a-Si3N4 with 4.3 NH2/nm² and 4.3 NH/nm², full inhibitor layer of isopropanol (bound by iPrOH → C3H7O* + H*, opening a bond of the surface), surface cell area 1.16 nm², 1.7 molecules nm⁻²
functional: r2SCAN+rVV10
remark: one more molecule would fit; one patch of a glass that a learned potential made; sensitive to the site; the slab has a lower form; this layer may not form
energy of the highest occupied electronic state of the slab with respect to the vacuum level: -4.45 eV
conduction band minimum of the slab relative to vacuum: -0.65 eV

2×1-reconstructed silicon (100) surface with each dimer capped by one NH2 and one H, every NH2 at the same end along the row, reaction N-H* + Zr(NMe2)4 → N-Zr(NMe2)3* + HNMe2 (first ligand exchange), A_cell = 1.18 nm²
functional: r2SCAN+rVV10
remark: its k-points omit Γ, so the gap may be too wide
E_HOMO (slab, vs. vacuum, before reaction): -4.53 eV
E_LUMO − E_vac of the slab before reaction: -3.01 eV
highest occupied orbital energy E_HOMO of the reacted slab (vacuum level at zero, any gaseous product desorbed): -4.08 eV

a-Al2O3 with 7.2 F atoms/nm², etch step HF(g) → F (on 1 Al) + H (on 1 O) (HF splitting its H-F bond, starting over Al and O), A_cell = 1.11 nm²
functional: r2SCAN+rVV10
remark: one patch of a glass that a learned potential made; the surface is metastable, as it has a lower form
HOMO level of the slab before the etch step (E_vac = 0): -8.39 eV
vacuum-aligned LUMO level of the starting slab: -3.91 eV
change in outward dipole moment per cell from the initial surface to the transition state: -0.03 e Å

α-quartz SiO2(0001) with 9.7 geminal silanols per nm², etch step (*O)SiF3 + HBr(g) → *OH + SiBrF3(g) (HBr breaking the last Si-O back bond; once the site has reacted with 1 HF), 1.44 nm² cell
functional: r2SCAN+rVV10
HOMO level of the slab before the etch step (E_vac = 0): -8.18 eV
vacuum-aligned LUMO level of the starting slab: -1.92 eV
change in outward dipole moment per cell from the initial surface to the transition state: -0.14 e Å

initially clean monoclinic HfO2(-111) with 0.8 O per nm² each replaced by 2 Br, 1.31 nm² slab cell
functional: HSE06//r2SCAN+rVV10
valence band edge of the slab, referenced to the vacuum level: -7.46 eV
conduction band minimum of the slab relative to vacuum: -2.35 eV

hydrogen-passivated Ge(100)-2×1 surface with one hydrogen atom on each dimer atom, etch step (*Ge)2(*GeH)GeH + HBr(g) → (*Ge)2GeHBr + *GeH2 (HBr breaking the Ge-Ge dimer bond), A_cell = 1.28 nm²
functional: r2SCAN+rVV10
remark: its k-points omit Γ, so the gap may be too wide
HOMO level of the slab before the etch step (E_vac = 0): -4.92 eV
vacuum-aligned LUMO level of the starting slab: -3.54 eV

dimerized Si0.5Ge0.5(100)-(2×1) with all dimer atoms singly capped by hydrogen, etch step (*Ge)(*GeH)(*Si)SiF + HF(g) → (*Ge)(*GeH)SiF2 + *SiH (HF breaking the Si-Si back bond), silicon atom with starting bonds of 1.61 Å to fluorine, 2.36 Å to silicon and 2.40 and 2.46 Å to germanium, losing the 2.36 Å bond, 1.22 nm² simulation cell
functional: r2SCAN+rVV10
remark: its k-points omit Γ, so the gap may be too wide; one random arrangement of the alloy
HOMO level of the slab before the etch step (E_vac = 0): -5.23 eV
vacuum-aligned LUMO level of the starting slab: -3.60 eV

initially bare anatase TiO2(101), after replacing 0.9 O per nm² by 2 Br each, 1.16 nm² cell
functional: HSE06//r2SCAN+rVV10
valence band edge of the slab, referenced to the vacuum level: -7.78 eV
conduction band minimum of the slab relative to vacuum: -5.09 eV

monolayer h-BN, etch step ClF3(g) → ClF2 (near the surface, with no covalent bond to it) + F (on 1 B), where the ClF2 is held as an anion (ClF3 breaking its Cl-F bond), A_cell = 1.35 nm²
functional: r2SCAN+rVV10
HOMO level of the slab before the etch step (E_vac = 0): -6.42 eV
vacuum-aligned LUMO level of the starting slab: -0.83 eV
change in outward dipole moment per cell from the initial surface to the transition state: -0.52 e Å